Computed values

Calculations on a neutral Vac<sub>S</sub> center (next to 1 Mo and 2 V) in a sheet of Mo1 S4 V1 (supercell size: 36 atoms) with r2SCAN yield a density of states N(E) averaged over approximately E<sub>F</sub> ± 0.4 eV of 0.391 states/eV per atom.
Calculations on Cs substituting for Ba in BaSi2 (P6/mmm) (12.5% Cs) with r2SCAN-L yield a density of states N(E) averaged over approximately E<sub>F</sub> ± 0.4 eV of 0.523 states/eV per atom.
Calculations on Ag3 Cu1 Hf4 Mg4 Zn4 (P-43m) with r2SCAN (remark: doubtful) yield a density of states N(E) averaged over approximately E<sub>F</sub> ± 0.4 eV of 0.360 states/eV per atom.
With PBEsol, we obtain for a neutral Au-on-In antisite in SrAu4ZnIn (I-4m2) (28-atom cell) a density of states N(E) averaged over approximately E<sub>F</sub> ± 0.4 eV of 0.330 states/eV per atom.
Calculations on a Bi<sub>Sn</sub> center (next to 4 Ge) in ordered Sn<sub>0.25</sub>Si<sub>0.25</sub>Ge<sub>0.5</sub> (P3m1) (dopant: Bi, 12.5%) with revTPSS yield a density of states N(E) averaged over approximately E<sub>F</sub> ± 0.4 eV of 0.176 states/eV per atom.
With AM05, we obtain for a neutral Zn<sub>Ti</sub> center in Ga1 Hf1 Ti1 Zn1 (I-4m2) (supercell size: 32 atoms) a density of states N(E) averaged over approximately E<sub>F</sub> ± 0.4 eV of 0.715 states/eV per atom.
With LDA, we obtain for a two-dimensional (2D) nanosheet of Al1 Ni5 Se2 a density of states N(E) averaged over approximately E<sub>F</sub> ± 0.4 eV of 0.526 states/eV per atom.
Calculations on N8 Sc5 Ti3 (R-3m) with HSE06 yield a density of states N(E) averaged over approximately E<sub>F</sub> ± 0.4 eV of 0.206 states/eV per atom.
With v2-sregTM, we obtain for a Hf<sub>Cr</sub> center in C15 NbCr<sub>2</sub> (dopant: Hf, 6.25%) a density of states N(E) averaged over approximately E<sub>F</sub> ± 0.4 eV of 0.973 states/eV per atom.
Calculations on Cu1 Rh3 (I4/mmm) with HSE06 yield a density of states N(E) averaged over approximately E<sub>F</sub> ± 0.4 eV of 0.745 states/eV per atom.
Calculations on Nb2 Ni1 Pt1 (P4/mmm) with r2SCAN yield a density of states N(E) averaged over approximately E<sub>F</sub> ± 0.4 eV of 0.692 states/eV per atom.
Calculations on a Sb<sub>Hf</sub> center in Hf2 Se4 Te2 Ti1 (C2/m) (1 in every 6 substituted) with rev-vdW-DF2 yield a density of states N(E) averaged over approximately E<sub>F</sub> ± 0.4 eV of 0.308 states/eV per atom.
Calculations on a two-dimensional (2D) nanosheet of Bi1 Cu1 Zn1 with HSE06 (remark: doubtful) yield a density of states N(E) averaged over approximately E<sub>F</sub> ± 0.4 eV of 0.208 states/eV per atom.
Calculations on a neutral V<sub>As</sub> center (next to 1 As, 1 Au and 2 Pt) in As8 Au1 Pt3 (R-3) (supercell size: 24 atoms) with PBEsol yield a density of states N(E) averaged over approximately E<sub>F</sub> ± 0.4 eV of 0.270 states/eV per atom.
Calculations on a neutral Ir vacancy (site 1 of 3) in La2Ir4ZnGe3 (P-4m2) (30-atom cell) with HISS yield a density of states N(E) averaged over approximately E<sub>F</sub> ± 0.4 eV of 0.417 states/eV per atom.
Calculations on a Cd<sub>Pd</sub> center (site 2 of 3) in Pd5 Zr3 (P4/mmm) (1 in every 20 substituted) with PBEsol yield a density of states N(E) averaged over approximately E<sub>F</sub> ± 0.4 eV of 0.630 states/eV per atom.
With r2SCAN, we obtain for a Hf<sub>Sc</sub> center (15-fold site) in Ni12 P7 Sc2 (P-6) (1 in every 4 substituted) a density of states N(E) averaged over approximately E<sub>F</sub> ± 0.4 eV of 0.494 states/eV per atom.
Calculations on a neutral V<sub>Ir</sub> center in Ir1 Mg4 Rh3 (R-3m) (supercell size: 32 atoms) with HSEsol yield a density of states N(E) averaged over approximately E<sub>F</sub> ± 0.4 eV of 0.407 states/eV per atom.
Calculations on Fe2 Mo1 Pt3 (P4/mmm) with TM yield a density of states N(E) averaged over approximately E<sub>F</sub> ± 0.4 eV of 0.713 states/eV per atom, a spin polarisation near the Fermi level of -21.91 % and a maximum atom-resolved spin moment of 3.030 μ_B.
Calculations on a Zn<sub>Al</sub> center in Al1 Ga1 La1 Y1 (F-43m) (1 in every 16 substituted) with r2SCAN+SOC yield a density of states N(E) averaged over approximately E<sub>F</sub> ± 0.4 eV of 0.445 states/eV per atom.
With r2SCAN+rVV10, we obtain for Cu substituting for Pt in Y2PtSi3 (P6/mmm) (1 in 4) a density of states N(E) averaged over approximately E<sub>F</sub> ± 0.4 eV of 0.314 states/eV per atom.
With r2SCAN-L, we obtain for an Al<sub>Mg</sub> center (next to 6 Ga and 6 Mg) in Ga1 Mg2 (P-62m) (1 in every 24 substituted) a density of states N(E) averaged over approximately E<sub>F</sub> ± 0.4 eV of 0.413 states/eV per atom.
With PBEsol, we obtain for a K<sub>Zr</sub> center (6-fold site) in hexagonal zirconium monoxide (1 in every 18 substituted) a density of states N(E) averaged over approximately E<sub>F</sub> ± 0.4 eV of 0.242 states/eV per atom.
With rev-vdW-DF2, we obtain for a Li<sub>Mg</sub> center (8-fold site) in Au5 Cu1 Mg4 (P4/mmm) (1 in every 16 substituted) a density of states N(E) averaged over approximately E<sub>F</sub> ± 0.4 eV of 0.265 states/eV per atom.
With vdW-DF3-opt2, we obtain for Ba4 Cu3 O6 Se1 (Im-3m) a density of states N(E) averaged over approximately E<sub>F</sub> ± 0.4 eV of 0.166 states/eV per atom.
Calculations on a neutral Sc vacancy in ScIr2NiB (P4/mmm) (30-atom cell) with HSE06 (remark: doubtful: the average over energy may be far from the value at the Fermi level itself, and can even change the other way) yield a density of states N(E) averaged over approximately E<sub>F</sub> ± 0.4 eV of 0.456 states/eV per atom.
Calculations on a neutral V<sub>Se</sub> center (6-fold site) in In6 S2 Se3 (C2/m) (supercell size: 33 atoms) with r2SCAN yield a density of states N(E) averaged over approximately E<sub>F</sub> ± 0.4 eV of 0.306 states/eV per atom.
With r2SCAN+rVV10, we obtain for an Ag<sub>Pt</sub> center (next to 4 Mg and 8 Pt) in Bi1 Mg1 Pt6 (P4/mmm) (1 in every 24 substituted) a density of states N(E) averaged over approximately E<sub>F</sub> ± 0.4 eV of 0.441 states/eV per atom.
Calculations on a neutral Zn<sub>Au</sub> center (next to 2 Ag, 3 Au and 7 Zn) in Ag2 Au5 Zn5 (C2/m) (supercell size: 36 atoms) with PBEsol (remark: doubtful) yield a density of states N(E) averaged over approximately E<sub>F</sub> ± 0.4 eV of 0.284 states/eV per atom.
With r2SCAN, we obtain for a Co<sub>Ru</sub> center in Mn4 Nb5 Ru1 (P4/mmm) (1 in every 4 substituted) a density of states N(E) averaged over approximately E<sub>F</sub> ± 0.4 eV of 0.455 states/eV per atom, a spin polarisation near the Fermi level of 4.65 %, a net spin magnetic moment per cell of 2.03 μ_B and a maximum atom-resolved spin moment of 1.704 μ_B.
With HSE06, we obtain for a neutral V<sub>K</sub> center in K1 Te5 Tl1 (Cm) (supercell size: 28 atoms) a density of states N(E) averaged over approximately E<sub>F</sub> ± 0.4 eV of 0.331 states/eV per atom.
With GFN1-xTB (tight binding), we obtain for a neutral V<sub>C</sub> center in C1 Ge4 Si1 (I-4m2) (supercell size: 30 atoms) a density of states N(E) averaged over approximately E<sub>F</sub> ± 0.4 eV of 0.343 states/eV per atom.